Simulation summary

Within rev-vdW-DF2, single Ga atom on freestanding monolayer 1H-TaS2 with a V_Ta defect (transition state for permeation through the layer) is found to have a normal distance to the central plane of the 2D layer of 2.66 Å, a net Bader charge of Ga of 0.74 e, a Hirshfeld spin moment of Ga of 0.00 Bohr magnetons, a total magnetization of 0 Bohr magnetons, a shortest Ga–S interatomic distance of 2.34 Å and a sheet deformation energy of 0.62 eV.

H_{i} in GaN (lowest-energy structure taken separately for each charge) was studied in HSE (remark: not checked against measurements), where its change in charged-state formation energy at EF = VBM, q = +1, hydrostatic ΔV/V = -1.5% equals 129 meV, its change in charged-state formation energy at EF = VBM, q = +1, hydrostatic ΔV/V = +1.5% equals -127 meV, its E_form(ε_biax = -2%) − E_form(ε_biax = 0), (001) plane, q = +1, EF = EV equals 252 meV, its E_form(ε_biax = +2%) − E_form(ε_biax = 0), (001) plane, q = +1, EF = EV equals -97 meV, its ΔEf (q = +1, EF = E_VBM) at -1% strain under uniaxial stress along [100] equals 78 meV and its ΔEf (q = +1, EF = E_VBM) at +1% strain under uniaxial stress along [100] equals -5 meV.

Within HISS, one F atom replacing one O atom in amorphous In-Ga-Zn oxide (In:Ga:Zn atomic ratio 2:3:1) (at an O position whose bonds measured 1.94 and 2.06 Å to Ga and 2.23 and 2.37 Å to In before the defect was created) (remark: a learned potential made the glass; not checked against measurements; one site in one model) is found to have a ΔE for filling V_O with ½F2 (q = 0 → +1, EF = E_CBM, negative if favorable) of -4.92 eV and a ΔE for filling V_O with ½F2 (q = +2 → +1, EF = E_CBM, negative if favorable) of -5.49 eV.

Within r²SCAN+rVV10, Sn(NMe2)4 adsorbed on amorphous SiO2 with 4.1 OH per nm² (molecular adsorbate, areal density 0.69 nm⁻²) (remark: one small patch, and a learned potential made the glass; the surface is metastable, as it has a lower form; at best metastable, as a reacted form is lower in r2SCAN+rVV10) is found to have a deformation energy of the surface of 0.69 eV, an adsorbate contribution to the deformation energy of 0.17 eV, an interaction energy between the distorted adsorbate and distorted surface of -2.46 eV and a nonlocal dispersion component of E_ads of -0.57 eV.

Ge_{i} diffusion in HfZrO4 (Pc, #7) (an ordered alloy, path: the lowest for long-range travel along one line, charge +4) was studied in GGA-PBEsol (remark: a rival form or path lies close; not checked against measurements), where its lowest principal value of the migration dipole tensor, P_saddle − ⟨P_ground⟩ with the ground state averaged over its orientations (positive when it dilates the lattice) equals -14.1 eV, its intermediate principal component of the activation elastic dipole, saddle point minus orientation-averaged ground state (positive if it expands the crystal) equals -3.9 eV and its maximum eigenvalue of the elastic dipole difference P_saddle − ⟨Pgs⟩, with ⟨ ⟩ the average over orientations (positive = expansive) equals 7.9 eV.

Within ωB97M-V//r²SCAN+rVV10, H2 adsorbed on OH-terminated a-HfO2 (6.7 groups/nm²) with MoCl5 dissociatively chemisorbed as MoCl4* + Cl* (surface cell area 1.19 nm²) (remark: not checked against measurements; one patch of a glass that a learned potential made) is found to have a molecular adsorption energy, E(surface + molecule) − E(surface) − E(molecule) of -0.07 eV.

Within RPBE, Al substituting for Si at the (114)[1-10] symmetric tilt grain boundary in C11b WSi2 (one solute atom per 0.82 nm²) (remark: not checked against measurements) is found to have an energy of the solute at its most stable segregation site minus that on a substitutional site in bulk WSi2 of 0.01 eV.

the aqueous cleavage of the Si-Si bond of SiH3-SiH3 (a cluster model of silicon) by HF2⁻ with NH4⁺ (extra explicit H2O: 3, etchant: 1 mol/L, preassociated, mechanism: associative) was studied in DLPNO-CCSD(T)/CBS//B3LYP-D4 plus ωB97M-V/SMD solvation (remark: this method missed its lab check), where its activation free energy at 25 °C (largest rise from the reactants or any earlier minimum) equals 109.3 kJ mol⁻¹ and its base-10 logarithm of the per-bond Eyring rate in s⁻¹ at 25 °C and a pre-associated etchant concentration of 1 mol L⁻¹ equals -6.3.

Within ωB97M-V/SMD//B3LYP-D4, the first transition state in the aqueous cleavage of the Hf-O bond of Hf(OH)3-OSi(OH)3 (a cluster model of a silicate of Hf) by HF with H3O⁺ (3 further explicit waters, etchant at 1 mol/L, its parts already together, a path on which the metal first binds the new group; at this point: Hf-F forms) is found to have a Hf–O(leaving group) Wiberg bond index of 0.81, a partial charge on the central Hf from IAO population analysis of 1.81 e, a q_IAO(leaving O) of -0.94 e and a Hf-F Wiberg bond order (forming bond) of 0.10.

Within r²SCAN-D4//ωB97X-D3(BJ), gaseous CaMe (name: methylcalcium) (remark: not checked against measurements) is found to have a vertical ionization potential of 5.45 eV, an adiabatic IE of 5.42 eV, a vertical electron affinity EA_v of 0.72 eV, an EA_ad of 0.76 eV and a negative-ion vertical detachment energy of 0.75 eV.

Within B2GP-PLYP-D3(BJ)//ωB97X-D3(BJ), the gas-phase dissociative ionization e⁻ + Al(SH)3 → Al(SH)2⁺ + SH + 2 e⁻ (remark: not checked against measurements) is found to have a 0 K thermochemical limit for the reaction of 11.02 eV.

Within LDA, Y-substituted wurtzite AlN (16.7% cation-site substitution) ((0001) film, εxx = εyy = 0%, single SQS cell (Al40Y8N48), single ferroelectric domain) (remark: the same calculation in r2SCAN+rVV10 missed its lab check) is found to have a piezoelectric strain coefficient d33,f of a clamped thin film, normal to the film plane of 7.13 pm/V.

Within r²SCAN, the fcc Cu(111) / 4 atomic planes of hcp Ru(0001) / fcc Cu(111) junction (listed from the bottom up, matched at 13:12:13 surface cells, strained by up to 1.8%, each crystal's close-packed rows turned from the last one's by 16° then 16°, the two leads aligned) (remark: an idealized interface) is found to have an out-of-plane separation Δz between adjacent Ru and lower Cu layers of 2.28 Å and a min. interfacial d(Cu-Ru) (bottom Cu to Ru layer) of 2.46 Å.

Within r²SCAN+rVV10, a cluster of 3 Cu atoms on TiN(111) where the next N layer is replaced in full by O (lowest-energy geometry found, no chemical reaction with the support) (remark: this method missed its lab check; an idealized termination) is found to have an Eb/n relative to isolated adatoms (positive = attractive) of 0.50 eV, a single-atom removal energy, referenced to an isolated adatom on the surface of 1.46 eV, an E/atom above the bulk metal of 1.64 eV and a per-atom atomisation energy of the adsorbed cluster into gas-phase atoms, leaving the clean slab of 2.49 eV.

the product complex of the gas-phase reaction HfCp2Cl2 + HOSiH2OSiH2OH → Hf(OSiH2OSiH2OH)CpCl2 + CpH (singlet; second reactant: a molecular model of a pair of neighbouring silanols; surface modeled: silica) was studied in ωB97M-V//ωB97X-D3(BJ) (remark: not checked against measurements), where its 298 K enthalpy referenced to the isolated reactants equals -71.7 kJ mol⁻¹.

the reaction SiF2CH3* → SiFCH3* + F* on Ni-terminated δ-Ni2Si(100) (axes b < a < c) was studied in rev-vdW-DF2 (remark: not checked against measurements), where its reaction energy E_rxn, non-interacting separate adsorbates equals 0.58 eV.